Simulation summary

Task: estimate the rev-vdW-DF2 result for the adsorbate cyclo[C(CH2CH3)(SiCl)CHCHCHCH] on a CoSi2(110) slab with Co and Si both in the terminating layer (remark: this method missed its lab check).
Answer: formation energy w.r.t. CH4(g) + SiH4(g) + HCl(g) + H2(g) 4.65 eV